Simulation summary

- VRh3 in Pm-3m, +2.4% biaxial strain in the (111) plane, other dimensions held: DFT-PBEsol DOS near E_F (about ±0.2 eV) 0.637 states/eV per atom, mean magnitude of the group velocity on the Fermi surface 4.610 10⁵ m/s, energy difference ΔE with respect to the unstrained lattice 31.18 meV per atom, ⟨σ_∥⟩ (tension positive) 14.84 GPa
- RuNiSi in P4/nmm, on the lattice of PtNiSi: rMS-RPBEl DOS near E_F (about ±0.2 eV) 0.690 states/eV per atom, spin polarisation near the Fermi level -30.13 %, highest spin magnetic moment among all atomic sites 1.035 μB
- rubidium copper nickel fluoride (Rb2CuNiF6) in Fm-3m: PBEsol+SOC DOS near E_F (about ±0.2 eV) 0.228 states/eV per atom, highest spin magnetic moment among all atomic sites 1.373 μB, largest magnitude of the atomic orbital moment μ_L 0.142 μB
- palladium fluoride (PdF3) in R-3c, +3.6% equibiaxial strain in (10-10): DFT-r2SCAN DOS near E_F (about ±0.2 eV) 0.546 states/eV per atom, ⟨σ_∥⟩ (tension positive) 2.908 GPa
- V4PbC2As in P-6m2, on the lattice of V4GaC2As: DFT-r2SCAN DOS near E_F (about ±0.2 eV) 0.591 states/eV per atom, G_Hill 123.5 GPa, Young's modulus E in the Hill approximation 320.1 GPa, elastic constant C11 408.3 GPa, elastic constant C12 166.8 GPa, elastic constant C13 200.8 GPa
- lead oxide (PbO2) in I41/amd, +2% equibiaxial strain in (100): WC DOS near E_F (about ±0.2 eV) 0.675 states/eV per atom, energy difference ΔE with respect to the unstrained lattice 7.397 meV per atom, ⟨σ_∥⟩ (tension positive) 3.128 GPa
- Ru2Pt2PdMn2Ni in C2/m: r2SCAN+rVV10 (remark: doubtful) DOS near E_F (about ±0.2 eV) 0.994 states/eV per atom, spin polarisation near the Fermi level 35.52 %, highest spin magnetic moment among all atomic sites 3.697 μB
- BaRh2Sn in P63/mmc: r2SCAN+D3(BJ)+SOC DOS near E_F (about ±0.2 eV) 0.635 states/eV per atom, ΔE relative to R-3m 3.37 meV per atom
- Pu-Ru compound PuRu in Pm-3m, uniaxial [110] strain of +2.4%: PBEsol+SOC (remark: doubtful) DOS near E_F (about ±0.2 eV) 2.407 states/eV per atom, highest spin magnetic moment among all atomic sites 4.223 μB, largest magnitude of the atomic orbital moment μ_L 1.876 μB
- Ti-Pd compound TiPd3 in Pmmn: MS0 DOS near E_F (about ±0.2 eV) 0.431 states/eV per atom
- platinum palladium silicide (Pt2Pd3Si4) in P3m1: DFT-PBEsol DOS near E_F (about ±0.2 eV) 0.400 states/eV per atom
- Al-Mo compound AlMo3 in Immm: LAK DOS near E_F (about ±0.2 eV) 0.689 states/eV per atom, mean magnitude of the group velocity on the Fermi surface 4.025 10⁵ m/s
- Nb-Rh-Al compound NbRh4Al in F-43m, lattice parameters set to NbCo4Al values: MS-PBEl DOS near E_F (about ±0.2 eV) 0.684 states/eV per atom
- Ta-Zn compound TaZn7 in Fm-3m, uniaxial [111] strain of +3%: DFT-HSE06 DOS near E_F (about ±0.2 eV) 0.180 states/eV per atom
- Sc-Rh-Cu compound Sc4Rh3Cu in P4/mmm: vdW-DF3-opt1 DOS near E_F (about ±0.2 eV) 0.484 states/eV per atom
- manganese iron gallium carbide (Mn6FeGaC2) in Fm-3m: DFT-PBEsol DOS near E_F (about ±0.2 eV) 0.883 states/eV per atom, spin polarisation near the Fermi level 19.19 %, highest spin magnetic moment among all atomic sites 3.145 μB
- GaB2As2Sb in Imm2, +1% biaxial strain in (100), no Poisson relaxation: mTASK DOS near E_F (about ±0.2 eV) 0.043 states/eV per atom
- hafnium silver silicide (HfAgSi2) in P4/nmm, lattice parameters set to HfCuSi2 values: HISS (remark: doubtful: the k-mesh, or the interpolation on it, may be too coarse) DOS near E_F (about ±0.2 eV) 0.336 states/eV per atom
- MgSe2 in P63/mmc: DFT-r2SCAN (remark: doubtful: the cell's symmetry or starting geometry may have kept it from a lower structure) DOS near E_F (about ±0.2 eV) 0.592 states/eV per atom
- TaV2MoO6 in R3, +1.6% biaxial strain in the (0001) plane, other dimensions held: DFT-PBEsol DOS near E_F (about ±0.2 eV) 0.438 states/eV per atom, spin polarisation near the Fermi level 72.65 %, highest spin magnetic moment among all atomic sites 1.390 μB
- Mg4In3Ge in P4/mmm: AM05 (remark: doubtful) DOS near E_F (about ±0.2 eV) 0.391 states/eV per atom
- copper tin antimonide (CuSnSb2) in I-42d, +0.75% equibiaxial strain in (001): DFT-HSE06 DOS near E_F (about ±0.2 eV) 0.460 states/eV per atom
- As2Sb2Se3Te3 in Imm2: DFT-PBEsol DOS near E_F (about ±0.2 eV) 0.578 states/eV per atom
- SnSi4C3Ge2 in Imm2: DFT-r2SCAN DOS near E_F (about ±0.2 eV) 0.144 states/eV per atom
- niobium molybdenum sulfide (NbMoS4) in R3m, sheared by +4.5% between the [11-20] and [1-100] axes: rVV10 DOS near E_F (about ±0.2 eV) 0.470 states/eV per atom, energy difference ΔE with respect to the unstrained lattice 7.555 meV per atom, shear stress τ 2.826 GPa
- rock-salt ScP: DFT-PBEsol DOS near E_F (about ±0.2 eV) 0.133 states/eV per atom, G_Hill 65.81 GPa, Young's modulus E in the Hill approximation 163.1 GPa, elastic constant C11 241.3 GPa, elastic constant C12 35.86 GPa, elastic constant C44 48.46 GPa
- Ti-Co-Cu-Zn compound TiCoCuZn in F-43m: HSEsol DOS near E_F (about ±0.2 eV) 0.258 states/eV per atom, spin polarisation near the Fermi level 39.87 %, G_Hill 80.63 GPa, Young's modulus E in the Hill approximation 204.8 GPa, elastic constant C11 202.0 GPa, elastic constant C12 121.5 GPa
- platinum silicide (PtSi4) in Ccce, at p = 5 GPa: HSE12s DOS near E_F (about ±0.2 eV) 0.064 states/eV per atom
- Ta2MoSe2Te4 in P3m1: rev-vdW-DF2 DOS near E_F (about ±0.2 eV) 0.828 states/eV per atom
- TaIrCo4 in F-43m, -1.5% biaxial strain in the (001) plane: DFT-r2SCAN DOS near E_F (about ±0.2 eV) 0.912 states/eV per atom, spin polarisation near the Fermi level -52.27 %, highest spin magnetic moment among all atomic sites 1.898 μB
- potassium titanium nitride (K2TiN2) in P-3m1: DFT-PBEsol DOS near E_F (about ±0.2 eV) 0.443 states/eV per atom
- manganese osmium silicide (Mn2OsSi) in F-43m, lattice parameters set to Mn2FeSi values: PBEsol+SOC DOS near E_F (about ±0.2 eV) 0.329 states/eV per atom, highest spin magnetic moment among all atomic sites 2.094 μB, largest magnitude of the atomic orbital moment μ_L 0.042 μB